[PBEsol on r²SCAN+rVV10 geometries] free-standing HfO2 slab (parent phase: monoclinic P21/c, orientation: (-111), cation layers: 6), clean film with 1 Be on the Hf sublattice and 1 O vacancy per cell (A = 44 Å²), Be in the second-outermost cation layer (remark: not checked against measurements; includes a move of the O vacancy to the surface): change on doping in the vacuum-level step (face near the dopants minus far face) = -0.29 eV
[PBEsol on r²SCAN+rVV10 geometries] unsupported 6-cation-layer (111) slab cleaved from ferroelectric o-ZrO2 (Pca21), polar axis c, with 1 × (OH⁻ added on the positive face and H⁺ added on the negative face), doped with 1 La for Zr and 1 interstitial H per 46 Å² cell, dopants in the outermost cation layer at the polarization's negative face (remark: not checked against measurements; sensitive to the arrangement of H): change on doping in the vacuum-level step (polarization's positive face minus polarization's negative face) = 0.96 eV
[PBEsol on r²SCAN+rVV10 geometries] unsupported 6-cation-layer (111) slab cleaved from ferroelectric o-ZrO2 (Pca21), polar axis c, with 1 × (OH⁻ added on the positive face and H⁺ added on the negative face), doped with 1 Si for Zr per 46 Å² cell, dopants in the outermost cation layer at the polarization's positive face (remark: not checked against measurements; sensitive to the arrangement of H): change on doping in the vacuum-level step (polarization's positive face minus polarization's negative face) = 0.30 eV
[LDA on r²SCAN+rVV10 geometries] substrate-free HfO2 film 6 cation layers thick, cut parallel to the (101) plane of the tetragonal P42/nmc crystal, indexed on a 3.6 × 3.6 × 5.2 Å cell, with 2 H2O taken up on each face, doped with 1 La for Hf and 1 interstitial H per 45 Å² cell, dopants in the middle layers (remark: not checked against measurements; sensitive to the arrangement of H; its sign can depend on which middle layer the dopants took): change on doping in the vacuum-level step (face with the higher vacuum level before doping minus face with the lower vacuum level before doping) = 0.70 eV